DFT (r2SCAN) gives Sn₃MnS₆ (P2₁/m) a band gap pressure coefficient of 25.4 meV/GPa, a calculated dE_g/d ln V of -1.03 eV, a relative change in magnetic moment per unit volumetric strain, (dM/M)/(dV/V) of 0.07 and a hydrostatic bulk modulus of 40.6 GPa.
DFT (r2SCAN) predicts that Ga₃InMg (P2₁/c) has a number of electrons in occupied 5s states per In atom of 1.2, an occupied In 5s band center relative to the Fermi level of -4.69 eV, a number of electrons in occupied 5p states per In atom of 1.7, an occupied In 5p band center relative to the Fermi level of -3.58 eV, a number of electrons in occupied 4s states per Ga atom of 1.2 and an occupied Ga 4s band center relative to the Fermi level of -6.17 eV.
r2SCAN+U predicts that MnLi₂P₂O₇ (P2₁/c) has a stiffness coefficient c11 of 135 GPa, a stiffness coefficient c12 of 46.7 GPa, a stiffness coefficient c13 of 48.9 GPa, a stiffness coefficient c22 of 125 GPa, a stiffness coefficient c23 of 48.9 GPa and a stiffness coefficient c33 of 141 GPa.
DFT (r2SCAN) predicts that BiGa₂Ca (P4/mmm) has an electronic density of states at the Fermi level N(EF) of 0.42 per eV per atom.
r2SCAN+U predicts that MgMnGa2O6 (R3) has a Curie–Weiss temperature of -3.3 K.
r2SCAN+rVV10 gives RbHPo (Amm2) a volume per atom of 33 Å³ per atom.
r2SCAN+rVV10 predicts that In₂Ba₅P₆ (Pbam) has an occupied P 3p band centre relative to the VBM of -1.98 eV.
r2SCAN+rVV10 gives Ga₃InNa₂I₆ (C2/m) an absolute value of the nuclear quadrupole coupling constant of indium of 36.1 MHz and a frequency of the uppermost In NQR line of 5.89 MHz.
DFT (r2SCAN) predicts that PtNi₂Fe (P4/mmm) has a calculated electronic band gap Eg with SOC included of 0.00 eV.
DFT (r2SCAN) predicts that GaAu₈Cu₆ (R3̄) has a spectral reflectance R(λ) at 450 nm of 57 %, a spectral reflectance R(λ) at 550 nm of 65 %, a spectral reflectance R(λ) at 633 nm of 78 % and a spectral reflectance R(λ) at 650 nm of 80 %.
r2SCAN+rVV10 predicts that C₁₈H₁₃BrS (P1̄) has an average Bader volume of C of 10.5 Å3, an average Bader volume of H of 6.7 Å3, an average Bader volume of S of 24.0 Å3 and an average Bader volume of Br of 34.3 Å3.
r2SCAN+rVV10 gives UMgNa₂Se₄ (P2/m) a total magnetic moment per atom of 0.2 μB per atom.
DFT (r2SCAN) gives AlPd₂Y (P6₃/mmc) a K0 of 113 GPa.
DFT (r2SCAN) gives Pa6C5H (C2/m) a lightness in the CIE L*a*b* color space of 76, a CIELAB red-green coordinate a* of -1, a b* of 3 and a C*ab of 3.
DFT (r2SCAN) gives Zr2TcTl (P4/mmm) a total DOS at the Fermi energy calculated with SOC of 0.32 per eV per atom.
r2SCAN+U gives BaMo₃B₄O₁₂ (C2) a valence-band hole effective mass at an angle of 4° to a of 16 mₑ, an effective mass of holes in the b direction of 34 mₑ and a hole effective mass at 4° from the c* axis of 47 mₑ.